Calculated properties

Formula, System, Method, Remark, "ΔE_HOMO relative to the polar Pca2_1 film, aligned at the anions [eV]", "Anion-aligned conduction band edge, with the polar Pca21 film's conduction band edge as zero [eV]"
"Ca-doped m-Hf₀.₅Zr₀.₅O₂ (P21/c), 6.25 cat% Ca, with 3.12% compensating O vacancies", "lattice-matched to the polar phase's (001) plane under 0% biaxial strain, own minimum-energy orientation, cation disorder from a single Hf₁₅Zr₁₅Ca₂O₆₂ SQS", HSE06 on r2SCAN+rVV10 geometries, not checked against measurements, -0.07, 0.17
antipolar orthorhombic (Pbca) HfO2 with Sc on 6.25% of the cation sites and compensating vacancies on 1.56% of the O sites, "clamped to the polar phase's (001) plane at +3% biaxial strain, in its own lowest orientation, one quasi-random Hf30Sc2O63 cell", HSE06 on r2SCAN+rVV10 geometries, not checked against measurements, -0.01, 0.07
O-deficient t-ZrO₂ (P42/nmc) with 1.56% of O sites vacant and uncompensated, "lattice-matched to the (111) plane of the polar phase at -2% biaxial strain, in its own lowest-energy orientation, Zr₃₂O₆₃ supercell", HSE06 on r2SCAN+rVV10 geometries, not checked against measurements, 0.39, 0.18
monoclinic (P21/c) HfO2 with uncompensated vacancies on 3.12% of the O sites, "clamped to the polar phase's (111) plane at +2% biaxial strain, in its own lowest orientation, Hf32O62 cell", HSE06 on r2SCAN+rVV10 geometries, not checked against measurements, 0.24, 0.20
polar orthorhombic (Pca21) Hf0.5Zr0.5O2 with Sr on 3.12% of the cation sites and compensating vacancies on 1.56% of the O sites, "clamped to the polar phase's (001) plane at -3% biaxial strain, in its own lowest orientation, one quasi-random Zr16Hf15SrO63 cell", HSE06 on r2SCAN+rVV10 geometries, not checked against measurements, -0.09, -0.13
"P42/nmc-phase ZrO₂ whose cation sites are 12.5% Sc and whose O sites are 3.12% vacant, the vacancies compensating the dopant", "lattice-matched to the polar phase's (111) plane under 0% biaxial strain, own minimum-energy orientation, cation disorder from a single Zr₂₈Sc₄O₆₂ SQS", HSE06 on r2SCAN+rVV10 geometries, not checked against measurements; the polar phase is strongly distorted, -0.16, 0.28
Hf₀.₅Zr₀.₅O₂:Ti (12.5 cat%) in the monoclinic P21/c phase, "lattice-matched to the polar phase's (001) plane under -2% biaxial strain, own minimum-energy orientation, cation disorder from a single Hf₁₄Zr₁₄Ti₄O₆₄ SQS", HSE06 on r2SCAN+rVV10 geometries, not checked against measurements, -0.05, 0.02
ZrO₂:Ce (6.25 cat%) in the monoclinic P21/c phase, "lattice-matched to the polar phase's (111) plane under +1% biaxial strain, own minimum-energy orientation, cation disorder from a single Zr₃₀Ce₂O₆₄ SQS", HSE06 on r2SCAN+rVV10 geometries, not checked against measurements, -0.18, 0.15
anion-doped polar o-HfO₂ with 3.12% of the anion sites occupied by N and 1.56% of the O sites vacant as charge compensation, "lattice-matched to the (111) plane of the polar phase at -2% biaxial strain, in its own lowest-energy orientation, Hf₃₂O₆₁N₂ supercell", HSE06 on r2SCAN+rVV10 geometries, not checked against measurements, 0.02, 0.00
antipolar orthorhombic (Pbca) ZrO2 with Ga on 12.5% of the cation sites and compensating vacancies on 3.12% of the O sites, "clamped to the polar phase's (111) plane at +2% biaxial strain, in its own lowest orientation, one quasi-random Zr28Ga4O62 cell", HSE06 on r2SCAN+rVV10 geometries, not checked against measurements; the polar phase is strongly distorted, 0.04, 0.13
"P42/nmc-phase ZrO₂ whose cation sites are 12.5% Y and whose O sites are 3.12% vacant, the vacancies compensating the dopant", "lattice-matched to the polar phase's (111) plane under +2% biaxial strain, own minimum-energy orientation, cation disorder from a single Zr₂₈Y₄O₆₂ SQS", HSE06 on r2SCAN+rVV10 geometries, "not checked against measurements; the polar phase is strongly distorted; a more distorted form of the stress-free polar phase is lower; the tetragonal cell is distorted, and is tetragonal only on average", -0.07, 0.38
"vacancy-compensated Zn-doped Pca2₁ Hf₀.₅Zr₀.₅O₂, Zn on 3.12% of cation sites and vacancies on 1.56% of O sites", "lattice-matched to the polar phase's (111) plane under +2% biaxial strain, own minimum-energy orientation, cation disorder from a single Zr₁₆Hf₁₅ZnO₆₃ SQS", HSE06 on r2SCAN+rVV10 geometries, not checked against measurements, 0.00, 0.00